{"compound": "Nb2Cr3Si", "space_group": "R-3m", "system": "neutral Cr vacancy, 24-atom cell, chemical potentials of the pure elements", "method": "r2SCAN-L", "formation energy E_f [eV]": 2.73}
{"compound": "Cs2BrClF2", "space_group": "I4mm", "system": "neutral F vacancy (next to 1 Cl and 5 Cs), 30-atom cell, chemical potentials of the pure elements", "method": "AM05", "remark": "doubtful: it includes the strain energy of another functional's geometry", "formation energy E_f [eV]": 2.82}
{"compound": "CaAg2IrF8", "space_group": "P2/m", "system": "neutral Ag vacancy, 36-atom cell, chemical potentials of the pure elements", "method": "DFT-r2SCAN", "remark": "doubtful", "formation energy E_f [eV]": 0.96}
{"compound": "Hf2GeSb", "space_group": "P63/mmc", "system": "neutral Ge-on-Hf antisite defect, 32-atom cell, chemical potentials of the pure elements", "method": "optB88-vdW", "remark": "doubtful: it includes the strain energy of another functional's geometry", "formation energy E_f [eV]": 2.92}
{"compound": "Ag15In4Bi", "space_group": "P4/mmm", "system": "neutral In vacancy (site 2 of 2), 40-atom cell, chemical potentials of the pure elements", "method": "r2SCAN+SOC", "remark": "doubtful: it includes the strain energy of another functional's geometry", "formation energy E_f [eV]": 0.86}
{"compound": "Nb6NiCu", "space_group": "I4/mmm", "system": "neutral Cu vacancy, 32-atom cell, chemical potentials of the pure elements", "method": "DFT-HSE06", "remark": "doubtful: it includes the strain energy of another functional's geometry", "formation energy E_f [eV]": 1.60}
{"compound": "Ag6Sn5", "space_group": "C2/c", "system": "neutral Sn vacancy (site 3 of 3), Sn-rich environment, 44 atoms per supercell", "method": "vdW-DF-cx", "remark": "doubtful: it includes the strain energy of another functional's geometry", "formation energy E_f [eV]": 1.51}
{"compound": "Sr4Zn2AlSi5", "space_group": "P-6m2", "system": "neutral Si vacancy (site 2 of 4), 36-atom cell, chemical potentials of the pure elements", "method": "DFT-PBEsol", "formation energy E_f [eV]": 0.14}